Simulation summary

SnPdAg<sub>2</sub>(010) surface (space group P2<sub>1</sub>/m), slab thickness = 9.4 Å | SevenNet-l3i5 (machine-learned potential) | specific surface energy 0.64 J/m^2
FeB-type hafnium monosilicide(010) surface, slab thickness = 9.4 Å | DFT-PBEsol | specific surface energy 2.10 J/m^2
BiSb (space group P21/m), (010) surface, 6.7 Å film | rVV10 (remark: doubtful: it includes the strain energy of another functional's geometry) | specific surface energy 0.57 J/m^2
GaZnPtSr(11-20) surface (space group R3m), slab thickness = 6.5 Å | r²SCAN+SOC (remark: doubtful: it includes the strain energy of another functional's geometry) | specific surface energy 0.93 J/m^2
TaNbC2 (space group C2/m), (010) surface, 4.7 Å film | DFT-PBEsol | specific surface energy 3.65 J/m^2
W<sub>3</sub>Ge<sub>2</sub>Si<sub>4</sub>(010) surface (space group C2/m), slab thickness = 6.9 Å | PW91 (remark: doubtful: it includes the strain energy of another functional's geometry) | specific surface energy 2.01 J/m^2
hcp terbium(0001) surface, slab thickness = 5.6 Å | DFT-r2SCAN (remark: doubtful: it includes the strain energy of another functional's geometry) | specific surface energy 0.74 J/m^2
AlRu<sub>2</sub>Nb(110) surface (space group Fm-3m), slab thickness = 6.6 Å | DFT-r2SCAN (remark: doubtful: it includes the strain energy of another functional's geometry) | specific surface energy 2.77 J/m^2
ZnCuS<sub>2</sub>(11-20) surface (space group P3m1), slab thickness = 3.8 Å | PET-MAD-S 1.6 (machine-learned potential) | specific surface energy 0.46 J/m^2
niobium monoxide (NbO) (space group Pm-3m), (110)-oriented surface, slab thickness = 9.9 Å | DFT-r2SCAN (remark: doubtful: it includes the strain energy of another functional's geometry) | specific surface energy 2.68 J/m^2
rutile germania(100) surface, slab thickness = 4.4 Å | SevenNet-0+D3(BJ) (machine-learned potential) | specific surface energy 1.09 J/m^2
α-GeTe (space group R3m), (11-20) surface, 10.6 Å film | DFT (LDA) | specific surface energy 0.48 J/m^2
Mg2Zn3Te5 (space group R3m), (010) surface, 4.4 Å film | PBE+U (remark: doubtful: it includes the strain energy of another functional's geometry) | specific surface energy 0.21 J/m^2
L12 MnNi3 (space group Pm-3m), (111) surface, 6.2 Å film | DFT-PBE | specific surface energy 2.06 J/m^2
rock-salt rubidium bromide(110) surface, slab thickness = 14.5 Å | DFT-PBEsol | specific surface energy 0.21 J/m^2
ZrGa2-type Al<sub>2</sub>Ti(100) surface, slab thickness = 7.9 Å | RPBE (remark: doubtful: it includes the strain energy of another functional's geometry) | specific surface energy 1.61 J/m^2
ordered Zr<sub>0.5</sub>Ti<sub>0.5</sub>Si(100) surface (space group Pmn2<sub>1</sub>), slab thickness = 3.7 Å | DFT-PBEsol | specific surface energy 2.13 J/m^2
NiIrSi<sub>2</sub>(010) surface (space group Pmc2<sub>1</sub>), slab thickness = 12.0 Å | MACE-MPA-0 (machine-learned potential) | specific surface energy 2.41 J/m^2
cubic titanium carbide(001) surface, slab thickness = 12.9 Å | vdW-DF-C09 (remark: doubtful: it includes the strain energy of another functional's geometry) | specific surface energy 2.23 J/m^2 [lab value: TiC (Fm-3m): mean surface energy = 1.19 J/m² (polycrystal)]
WTaN<sub>2</sub>(11-20) surface (space group P-6m2), slab thickness = 5.8 Å | DFT-PBEsol | specific surface energy 2.56 J/m^2
GaIn<sub>2</sub>P<sub>3</sub>(010) surface (space group Imm2), slab thickness = 18.2 Å | WC (remark: doubtful: it includes the strain energy of another functional's geometry) | specific surface energy 0.72 J/m^2
stishovite (SiO2) (space group P42/mnm), (110) surface, 14.8 Å film | DFT-PBE (remark: doubtful: it includes the strain energy of another functional's geometry) | specific surface energy 1.24 J/m^2 [lab value: SiO2 (phase not stated): mean surface energy = 0.287 J/m² (surface free energy in vacuo)]
AlIn<sub>2</sub>PAs<sub>2</sub>(010) surface (space group Cm), slab thickness = 6.3 Å | RPBE+D3 (remark: doubtful: it includes the strain energy of another functional's geometry) | specific surface energy 0.74 J/m^2
Bi<sub>2</sub>Ca(110) surface (space group Cmcm), slab thickness = 9.1 Å | DFT-r2SCAN (remark: doubtful: it includes the strain energy of another functional's geometry) | specific surface energy 0.53 J/m^2
niobium phosphide (NbP) (space group I4<sub>1</sub>md), (110)-oriented surface, slab thickness = 3.5 Å | MS2 (remark: doubtful: it includes the strain energy of another functional's geometry) | specific surface energy 2.28 J/m^2
face-centered tetragonal indium(001) surface, slab thickness = 11.6 Å | MACE-MPA-0 (machine-learned potential) (remark: doubtful) | specific surface energy 0.36 J/m^2 [lab value: In (I4/mmm): mean surface energy = 0.63 J/m² (generally measured just below melting point)]
ordered Zr<sub>0.5</sub>Ti<sub>0.5</sub>N(110) surface (space group P4/mmm), slab thickness = 8.8 Å | DFT (LDA) | specific surface energy 1.66 J/m^2
AlB<sub>3</sub>N<sub>3</sub>P(010) surface (space group Cm), slab thickness = 4.2 Å | PET-MAD-S 1.6 (machine-learned potential) | specific surface energy 1.35 J/m^2
NiCoSi<sub>2</sub>(001) surface (space group P2<sub>1</sub>), slab thickness = 13.4 Å | PET-OMat-S (machine-learned potential) | specific surface energy 1.14 J/m^2
WVO4 (space group Cmmm), (010) surface, 10.1 Å film | DFT (LDA) | specific surface energy 1.30 J/m^2
wurtzite indium antimonide(11-20) surface (space group P6<sub>3</sub>mc), slab thickness = 4.6 Å | WC (remark: doubtful: it includes the strain energy of another functional's geometry) | specific surface energy 0.38 J/m^2
NiPdGe<sub>2</sub>(010) surface (space group P2<sub>1</sub>/m), slab thickness = 7.1 Å | PW91 (remark: doubtful: it includes the strain energy of another functional's geometry) | specific surface energy 1.20 J/m^2